First-principles data

crystal; space group; functional; remark; ΔE_mix vs. Im-3m LiSr₄Ta₃O₁₂ and Im-3m LiSr₄Nb₃O₁₂ [meV/atom]
LiSr4Ta2NbO12; I4/mmm; DFT-LDA; doubtful: it includes the strain energy of another functional's geometry; -0.212